Calculations on CsAlAsH in P3m1 with PBEsol yield a hole mass (harmonic mean over directions) of 1.548 m_e.
Calculations on Fe$_3$AlN$_4$ in No. 160 with MACE-MPA-0 (machine-learned potential) yield a volume of 10.1 Å³ per atom.
Calculations on Cd$_5$Hg$_2$Se$_7$ in No. 160 with PBEsol+D3 (remark: doubtful: it includes the strain energy of another functional's geometry) yield an energy of formation of -0.42 eV per atom.
Calculations on Ba2TcSe4 in I4/mmm with PBEsol yield a volume of 27.1 Å³ per atom.
Calculations on Ba$_2$PtCoSb$_2$ in No. 187 with PBEsol yield a volume of 28.1 Å³ per atom.
With HSE06, we obtain for TaRh$_2$Co in No. 40 a lowest optical phonon at the zone centre (negative if imaginary) of 96.17 cm⁻¹.
Calculations on La$_6$GeSb$_2$ in No. 38 with LDA yield a density of states within about 0.2 eV of the Fermi level of 1.083 states/eV per atom.
Calculations on Y$_6$As$_2$SbBi$_3$ in No. 12 (pressure: 3 GPa) with r2SCAN yield a lattice constant a of 18.67 Å, a lattice constant b of 4.265 Å, a lattice constant c of 8.587 Å, a density of 7.157 g/cm³, a mean distance to the nearest neighbour of 2.957 Å and a shortest distance from Sb to its first shell of neighbours of 3.013 Å.
With rVV10, we obtain for HfTiZr$_2$Se$_2$Te$_6$ in No. 1 a density of states within about 0.4 eV of the Fermi level of 0.364 states/eV per atom.
With r2SCAN, we obtain for Hf$_3$AlC in No. 63 an energy of formation of -0.71 eV per atom.
Calculations on In$_5$AlAs$_4$Sb$_2$ in No. 25 (+5.4% shear, axes [010] and [100]) with M11 yield a calculated band gap of 4.33 eV.
Calculations on L10 TiIr (ε_[110] = -0.8%, uniaxial) with AM05 yield a density of states within about 0.2 eV of the Fermi level of 0.989 states/eV per atom and a mean Fermi velocity of 4.247 10⁵ m/s.
With LAK, we obtain for Ru3Ni in Pmm2 (-0.75% biaxial strain in the (001) plane) a density of states within about 0.2 eV of the Fermi level of 1.041 states/eV per atom, a mean Fermi velocity of 3.420 10⁵ m/s, an energy relative to the unstrained cell of 2.409 meV/atom and a mean in-plane stress, positive in tension of -3.845 GPa.
Calculations on Mn$_2$Ga$_5$ in No. 127 (+3.6% (110) biaxial strain) with HSE06 yield a calculated band gap of 0.00 eV.
With r2SCAN+SOC, we obtain for InAl$_3$N$_3$Sb in No. 8 (remark: doubtful: it includes the strain energy of another functional's geometry) an energy of formation of -0.74 eV per atom.
Calculations on TaMoC$_2$ in No. 187 (+4.5% shear, axes [0001] and [11$\bar{2}$0]) with HSE06 yield a density of states within about 0.2 eV of the Fermi level of 0.368 states/eV per atom and a mean Fermi velocity of 4.972 10⁵ m/s.
With PBEsol, we obtain for In2GaP2As in Imm2 a calculated smallest direct gap of 0.328 eV.
Calculations on NaZrPO$_5$ in No. 15 with r2SCAN yield a mean electron mass of 1.45 electron masses.
Calculations on CdScSbS in R3m with MACE-MPA-0 (machine-learned potential) yield an energy of formation of -0.58 eV per atom.
With LDA, we obtain for RbK2Cu3P2 in R-3m (+2.25% uniaxial strain along [11-20]) (remark: doubtful) a hole mass (harmonic mean over directions) of 0.853 m_e.
With r2SCAN, we obtain for Au$_3$CuIn$_2$ in No. 156 (at the lattice parameters of Au$_3$AgIn$_2$) a density of states within about 0.2 eV of the Fermi level of 0.325 states/eV per atom.
With LDA, we obtain for CO in No. 62 (pressure: 2 GPa) a calculated band gap of 4.46 eV.
Calculations on ZrTiSnS6 in P3m1 with r2SCAN+rVV10 yield an energy of formation of -1.32 eV per atom.
With MACE-MPA-0 (machine-learned potential), we obtain for Fe$_6$Si in No. 166 (pressure: 2.5 GPa) a volume of 11.4 Å³ per atom.